Computed values

## amorphous InGaZnO4, Zn atom (bonded to 4 O; 2.46 Å from the defect) at an O vacancy holding two H (charge +2; as one H on metal and a hydroxyl; the missing O was bonded to 2 In, 1 Ga and 1 Zn; nearest metals Ga at 2.0 Å, In at 2.2 Å, Zn at 2.5 Å, In at 2.5 Å and Zn at 3.2 Å)
r²SCAN results
remark: not checked against measurements; a learned potential made the glass; without the cell's charged background, about 0.2 eV higher per unit of positive charge; with the core hole its sign may differ
initial-state Zn 1s binding-energy shift (relative to its element's mean in the defect-free film): -0.11 eV
initial-state Zn 1s binding-energy shift (relative to the same atom without the defect): 0.23 eV